Simulation summary

Formula	Case	Theory	Remark	Shortest C-W distance from the solute [Å]	Shortest C-Ti distance from the solute [Å]	Atoms-in-molecules (AIM) charge of the C solute atom [e]	Site volume of the C solute from Voronoi tessellation [Å3]
C at the coincidence interface of W(001) with TiN(001)	most stable site, one solute atom per 0.80 nm², matched at 8:9 surface cells, rotated by 45°, TiN strained by -0.2% and -0.2%	DFT (r2SCAN)	an idealized interface, with no sites tried inside the TiN	1.94	2.18	-1.57	11.1